Computed values

| Formula | Symmetry | Case | Method | Remark | Result |
|---|---|---|---|---|---|
| CoPt7 | Fm-3m | - | SCAN | doubtful: it includes the strain energy of another functional's geometry | ΔEf -0.06 eV/atom |
| IrFe8 | I4/mmm | - | DFT (PBEsol) | doubtful | ΔEf 0.03 eV/atom |
| Sc3Ir2In3 | P-62m | - | PET-OMAD-S (machine-learned potential) | without LO-TO splitting | ω_max(Γ) 255 1/cm |
| Sr2BiSbO6 | R3 | - | HSE06 hybrid DFT | doubtful: the cell and its end members may not have kept one structure | mixing enthalpy with respect to R3 SrBiO3 and R3 SrSbO3 -149.7 meV/atom |
| GaSe | - | S_Se defect (site 1 of 3) in a sheet, on 1 of 18 sublattice sites | HSEsol | - | CBM depth below vacuum 3.40 eV |
| TiCoAl(100) | I4mm | 5.6 Å slab | HSE06 hybrid DFT | - | work function φ 3.52 eV |
| Bi2Sb2Se3Te3 | - | S_Se defect (3-fold site) in a sheet, on 1 of 6 sublattice sites | DFT (PBEsol) | doubtful | valence band maximum below the vacuum level 5.37 eV |
| CoPt3 | - | thin film exposing the (111) face, ~11 Å thick, outermost Co replaced by Zn | HSE03 | doubtful | work function φ 5.14 eV |